First-principles data

hexagonal gallium(III) nitride, B incorporated on the Ga sublattice next to a H interstitial defect (B$_{Ga}$–H$_{i}$), charge +1, Cs symmetry, local vibrational mode: the highest of 13, mainly a stretch of N-H; PBEsol at r2SCAN's lattice; harmonic frequency ω 3375 cm^-1
strontium-doped tetragonal Hf$_{0.5}$Zr$_{0.5}$O$_2$ (space group P42/nmc) with Sr on 3.12% of its cation sites and compensating vacancies on 1.56% of its O sites, epitaxially strained to the (111) plane of the polar phase at +2% biaxial strain, in its own lowest-energy orientation, single Zr$_{16}$Hf$_{15}$SrO$_{63}$ SQS; DFT-PBEsol (remark: not checked against measurements; the tetragonal cell is distorted, and is tetragonal only on average); direction-averaged optical permittivity 5.26
α-Al2O3 (R-3c), Re on Al's site, charge +1, 3 unpaired electrons, no free-carrier scattering, 1e20 defects/cm³, 300 K, relaxation-time approximation; HSE06 (partly with r2SCAN force constants) + T-matrix and Boltzmann transport (remark: the same calculation in r2SCAN missed its lab check on dopants that give free carriers; the defect's scattering is probably a little low; leaves out scattering by the defect's spin or reorientation; may not be converged in the phonon mesh); cut-off frequency below which phonon modes account for 50% of the lattice heat conduction 5.2 THz; mean free path below which phonons carry 50% of the heat 28 nm
SiH$_3$Cl* → SiH$_2$Cl* + H* on the Si-terminated CoSi$_2$(111) surface; r2SCAN+rVV10//rev-vdW-DF2 (remark: the same calculation in rev-vdW-DF2 missed its lab check; DFT didn't follow the whole path); E$_a$ from the adsorbed reactant 0.24 eV; apparent activation barrier, referenced to the gas-phase reactant -0.06 eV
fifth transition state in the aqueous oxidation of the Ge-Si bond of Ge(OH)3-SiH3 (a cluster model of SiGe) by HO2⁻, 3 further explicit waters, etchant at 1 mol/L, multistep oxidation; at this point: Ge-O forms, O-O breaks and 2 H transfers; B3LYP-D4/C-PCM; Ge–Si_LG distance (LG: leaving group) 4.734 Å; imaginary frequency (absolute value) 483 cm^-1; internuclear distance of the nascent Ge–O bond 2.383 Å; entering group–reaction centre–leaving group angle 101 degrees
CF$_3$COOH adsorbed on the bare (0001) facet of Ru, coverage 0.99 × 10¹⁴ cm⁻², molecular state; vdW-DF2; shortest adsorbate–surface C–Ru distance 2.21 Å
Al–Cl bond cleavage in adsorbed AlCl on Ni(111), leaving Al* and Cl*; optB88-vdW//rev-vdW-DF2 (remark: the same calculation in rev-vdW-DF2 missed its lab check); E$_a$ from the adsorbed reactant 0.88 eV; apparent activation barrier, referenced to the gas-phase reactant -2.03 eV
amorphous In-Ga-Zn-O (In:Ga:Zn = 2:1:1), O atom (bonded to 2 In and 1 Ga; to 2 In, 1 Ga and 1 Zn without the defect; 3.11 Å from the defect) at an O vacancy holding one H (charge -1; as H on metal; the missing O was bonded to 2 Ga and 1 Zn; nearest metals Ga at 1.7 Å, Ga at 1.9 Å, Zn at 2.4 Å, Ga at 2.6 Å and Ga at 3.7 Å); DFT-r2SCAN (remark: such values missed their lab check; a learned potential made the glass; the structure isn't a minimum in HSE06; metals trap two of the electrons, and in HSE06 such forms are almost never as stable as charge +1); nuclear quadrupole coupling constant C_Q of ¹⁷O 5.39 MHz; asymmetry η$_Q$ of the quadrupole coupling tensor 0.50
gas-phase dissociation Mo(EtCp) → Mo + EtCp; r2SCAN-D4//ωB97X-D3(BJ) (remark: not checked against measurements); bond dissociation energy at 0 K 1.99 eV
gas-phase reaction VO(OMe)3 → VO(OMe)2 + OMe; r2SCAN-D4//PBE0-D3(BJ) (remark: not checked against measurements); BDE_298 369.2 kJ/mol
amorphous In-Ga-Zn oxide (In:Ga:Zn = 2:3:1), Zn atom (bonded to 4 O; 3.13 Å from the defect) at interstitial H (charge -1; as a hydroxyl; nearest metals Ga at 2.4 Å, In at 2.6 Å, Ga at 2.6 Å, In at 3.0 Å and Zn at 3.1 Å); DFT-r2SCAN (remark: not checked against measurements; a learned potential made the glass; metals trap two of the electrons, and in HSE06 such forms are almost never as stable as charge +1; without the cell's charged background, about 0.2 eV higher per unit of positive charge; with the core hole its sign may differ); initial-state contribution to the Zn 1s binding energy shift from the average over Zn atoms in the defect-free film -0.29 eV; Zn 1s binding energy shift without final-state effects, relative to the same atom in the absence of the defect -0.13 eV
a-SiO$_2$ with an OH site density of 4.1 sites/nm², MoF6 adsorbed on a full inhibitor layer of trimethoxy(propyl)silane (bound by Si(nPr)(OMe)3 + H* → SiC5H13O2* + CH4O; 2.8 per nm²), less one molecule per cell,, 1.45 nm² supercell; transition-state theory on optB88-vdW//r2SCAN+rVV10 (remark: not checked against measurements; one patch of a glass that a learned potential made; the slab has a lower form; with estimated vibrations); Arrhenius desorption activation energy of the intact molecule at 400 °C 0.55 eV; common logarithm of k$_{des}$ in s⁻¹ for the molecularly adsorbed species leaving intact at 250 °C 10.0; common logarithm of k$_{des}$ in s⁻¹ for the molecularly adsorbed species leaving intact at 400 °C 11.2; common logarithm of k$_{des}$ in s⁻¹ for the molecularly adsorbed species leaving intact at 550 °C 12.0
diamond cubic silicon, Au interstitial defect (Au$_{i}$), charge state +1, free-carrier scattering neglected, defect concentration 1 × 10²⁰ cm⁻³; r2SCAN + T-matrix and Boltzmann transport (remark: this method missed its lab check on dopants that give free carriers; rough, as an atom is too loosely held to be harmonic); thermal conductivity (lattice part, 200 K) 55.4 W/(m K); thermal conductivity (lattice part, 400 K) 38.9 W/(m K); thermal conductivity (lattice part, 600 K) 30.5 W/(m K)
Sb adatom on free-standing 1H-WSe$_2$ monolayer with a W monovacancy, adatom site after deposition from below; r2SCAN+rVV10 (remark: this method missed its lab check); z − z$_{mid}$, with z$_{mid}$ the mid-plane of the sheet -2.74 Å
an isolated pair of neutral Ar and Sb atoms, lowest electronic state found, relative to the separate atoms; scalar-relativistic PBE0 (remark: not checked against measurements); interatomic potential at 0.25 Å 9553.5 eV; interatomic potential at 0.3 Å 6364.4 eV; interatomic potential at 0.35 Å 4300.2 eV; interatomic potential at 0.4 Å 3022.4 eV; interatomic potential at 0.45 Å 2198.5 eV; interatomic potential at 0.5 Å 1647.6 eV
β-Si3N4(0001) with 6.0 OH and 6.0 NH per nm², reaction O-H* + Hf(NMe2)4 → O-Hf(NMe2)3* + HNMe2 (Hf(NMe2)4 = tetrakis(dimethylamido)hafnium) at a full inhibitor layer of (dimethylamino)trimethylsilane (bound by SiMe3(NMe2) + H* → SiC3H9* + C2H7N; 2.0 per nm²), 1.50 nm² cell, gas at 10 Pa; transition-state theory on r2SCAN+rVV10 (remark: not checked against measurements; from a constrained structure, not a true saddle; the slab has a lower form; with estimated vibrations); log10 of the net turnover frequency in s⁻¹ at 150 °C, neglecting competing reactions -10.5; log10 of the net turnover frequency in s⁻¹ at 250 °C, neglecting competing reactions -9.0; log10 of the net turnover frequency in s⁻¹ at 350 °C, neglecting competing reactions -8.0
CaNiGeH (P4/nmm), r2SCAN lattice parameters and atomic positions; DFT-HSE06; specific Sharvin conductance, (001) plane 0.0611 ×10¹⁵ S/m²; specific Sharvin conductance, (100) plane 0.606 ×10¹⁵ S/m²; specific Sharvin conductance, (110) plane 0.576 ×10¹⁵ S/m²; specific Sharvin conductance, (101) plane 0.548 ×10¹⁵ S/m²; specific Sharvin conductance, (111) plane 0.547 ×10¹⁵ S/m²
tungsten (Im$\bar{3}$m), S on W's site at the coherent twin boundary on (112); RPBE on r2SCAN geometries (remark: not checked against measurements; the reference site may not be converged; a lower structure may be missing); segregation energy at the site closest to the fault plane (negative = bound) -0.121 eV; segregation energy at the lowest-energy site near the fault (negative = bound) -0.590 eV
gaseous IrO4, name: iridium tetroxide; CCSD(T)//ωB97X-D3(BJ) (remark: not checked against measurements); adiabatic electron affinity (AEA) 3.20 eV
second intermediate in the aqueous cleavage of the Si-O bond of Si(OH)2F-OSi(OH)3 (a cluster model of SiO2) by H3PO4 with H3O⁺, 3 further explicit waters, etchant at 1 mol/L, its parts already together, associative path; at this point: adduct; B3LYP-D4/C-PCM; Si–O_LG distance (LG: leaving group) 1.943 Å
zircon-type hafnium orthosilicate, P incorporated on the Si sublattice next to a H interstitial defect (P$_{Si}$–H$_{i}$), charge 0, Cs symmetry, local vibrational mode: the 5th highest of 6, in a phonon gap; DFT-r2SCAN (remark: its lab check passed, but had no case like this); harmonic frequency ω 833 cm^-1; harmonic vibrational frequency of the deuterated defect (H → D) 781 cm^-1
a shorted capacitor of tetragonal (P4mm) BaTiO3 (001) between Pt(001) electrodes, 17 cation planes thick, ending in TiO2, at -3% biaxial strain, fcc Pt strained to fit the film, abrupt single-domain model; HSE06 band edges on the r2SCAN+rVV10 line-up (remark: this method missed its lab check; a band edge is near the Fermi level in r2SCAN+rVV10, so carriers may spill into the film); electron SBH at the interface on the tail side of the polarization vector 1.05 eV; n-type Schottky barrier with polarisation pointing towards the interface 0.42 eV; hole SBH at the interface on the tail side of the polarization vector 2.39 eV; hole barrier Φ$_h$ at the interface with positive bound polarization charge 3.01 eV
tetragonal polymorph of Hf$_{0.5}$Zr$_{0.5}$O$_2$ (P42/nmc), epitaxially strained to the (101) plane of the polar phase at 0% biaxial strain, in its own lowest-energy orientation, single Hf$_{16}$Zr$_{16}$O$_{64}$ SQS; DFT-PBEsol (remark: not checked against measurements); direction-averaged optical permittivity 5.38
ZB indium(III) phosphide, Pt incorporated on the In sublattice (Pt$_{In}$); r2SCAN+rVV10 with HSE06 band edges (remark: spin-orbit coupling matters here, and is left out; less sure for a partly filled d or f shell; a charge may not be stable); (1−/2−) CTL above the VBM 1.34 eV; (1−/2−) CTL below the CBM 0.08 eV